Formula  Space group  System  Method  Remark  Result
Al3P2As  #21  neutral As-on-Al antisite defect (next to 2 As and 2 P), periodic cell with 24 atoms  PBEsol  -  total spin magnetic moment of the cell 0.084 μ_B; largest single-site spin moment (m_max) 0.008 μ_B
alpha-cristobalite GeO2  -  Ga substituting for Ge, doped with 25% gallium  revPBE  -  total spin magnetic moment of the cell 1 μ_B; largest single-site spin moment (m_max) 0.224 μ_B
VS2O8  #146  neutral interstitial Li, periodic cell with 33 atoms  PBE  -  total spin magnetic moment of the cell 4 μ_B; largest single-site spin moment (m_max) 1.176 μ_B
WMoSTe3  P3m1  Cl substituting for S, under +2.4% of biaxial strain in the (0001) plane (on the ordered crystal's own axes), 1 in 4  HSE06  doubtful  total spin magnetic moment of the cell 1 μ_B
Sr2HfTiO6  #87  Nb substituting for Hf, 1 in every 4 substituted  PBE  doubtful: the moment doesn't fit the electron count, so bands are partly filled on this k-mesh  total spin magnetic moment of the cell 0.545 μ_B; largest single-site spin moment (m_max) 0.166 μ_B
SnSi2Ge3  #8  vanadium substituting for Sn, 1 in every 5 substituted  optB88-vdW  -  total spin magnetic moment of the cell 1 μ_B; largest single-site spin moment (m_max) 1.327 μ_B
SiO2  #1  As substituting for O (site 3 of 8), 1 in every 16 substituted  PBEsol  -  total spin magnetic moment of the cell 1 μ_B; largest single-site spin moment (m_max) 0.333 μ_B
orthorhombic SiS2  #72  As substituting for S, 1 in every 24 substituted  PBE+D3  -  total spin magnetic moment of the cell 1 μ_B; largest single-site spin moment (m_max) 0.669 μ_B
half-Heusler ScAuSn  -  Mn substituting for Sc, 1 in every 8 substituted  r2SCAN+rVV10  doubtful: the moment doesn't fit the electron count, so bands are partly filled on this k-mesh  total spin magnetic moment of the cell 4.222 μ_B; largest single-site spin moment (m_max) 4.379 μ_B
InGaSSe  -  Cd substituting for In in a sheet, 1 in every 9 substituted  PBE+D3  doubtful: the moment doesn't fit the electron count, so bands are partly filled on this k-mesh  total spin magnetic moment of the cell 0.523 μ_B; largest single-site spin moment (m_max) 0.126 μ_B
fcc Co  -  Ru on a lattice site, 1 in every 27 substituted  PBEsol  doubtful  total spin magnetic moment of the cell 41.72 μ_B
CdZnGa4O8  #216  neutral Zn-on-Ga antisite defect, periodic cell with 28 atoms  PBEsol  -  total spin magnetic moment of the cell 0.999 μ_B; largest single-site spin moment (m_max) 0.127 μ_B
GeSi5N8  I-4  neutral N vacancy (next to 1 Ge and 2 Si), 28-atom cell  WC  -  total spin magnetic moment of the cell 1 μ_B; largest single-site spin moment (m_max) 0.329 μ_B
CdZn3S3Se  #160  Bi substituting for Cd, 1 in every 4 substituted  PBEsol  -  total spin magnetic moment of the cell 0.923 μ_B; largest single-site spin moment (m_max) 0.252 μ_B
Ba2LaTaO6  #6  neutral La-on-Ba antisite defect, periodic cell with 30 atoms  PBEsol  -  total spin magnetic moment of the cell 1 μ_B; largest single-site spin moment (m_max) 0.057 μ_B
WMoS2Se2  P3m1  Cl substituting for S (next to 3 Mo), under -1.5% of biaxial strain in the (0001) plane, 1 in 8  r2SCAN  doubtful  total spin magnetic moment of the cell 0.126 μ_B; largest single-site spin moment (m_max) 0.036 μ_B
La2TaNbO8  C2  Sr substituting for La (site 1 of 2), 1 in 4  PBEsol  doubtful  total spin magnetic moment of the cell 0.472 μ_B; largest single-site spin moment (m_max) 0.039 μ_B
In4N3P  P-43m  neutral P interstitial, 32-atom cell  r2SCAN+D4  doubtful  total spin magnetic moment of the cell 0.414 μ_B; largest single-site spin moment (m_max) 0.025 μ_B
Li2TaNbO6  #146  Ti substituting for Nb, 1 in every 4 substituted  PBEsol  -  total spin magnetic moment of the cell 0.999 μ_B; largest single-site spin moment (m_max) 0.102 μ_B
NaCo5O3F5  #8  neutral O vacancy defect (site 3 of 3), periodic cell with 28 atoms  PBE  not the ground state  total spin magnetic moment of the cell 28 μ_B; largest single-site spin moment (m_max) 2.471 μ_B
rhombohedral Al4C3  #166  neutral C vacancy defect (6-fold site), periodic cell with 49 atoms  optB88-vdW  doubtful  total spin magnetic moment of the cell 2 μ_B
Ga2TeSe  P3m1  neutral Ga vacancy (site 3 of 4), 32-atom cell  LDA  doubtful  total spin magnetic moment of the cell 0.005 μ_B; largest single-site spin moment (m_max) 0.002 μ_B
delafossite CuRhO2  R-3m  neutral Cu vacancy, under +3% of biaxial strain in the (0001) plane, 28-atom cell  PBEsol  doubtful: the moment doesn't fit the electron count, so bands are partly filled on this k-mesh  total spin magnetic moment of the cell 0.560 μ_B; largest single-site spin moment (m_max) 0.062 μ_B
W3MoS2Se6  #156  neutral S-on-W antisite defect (site 2 of 3), periodic cell with 36 atoms  PBE+D3(BJ)  doubtful  total spin magnetic moment of the cell 0.132 μ_B; largest single-site spin moment (m_max) 0.036 μ_B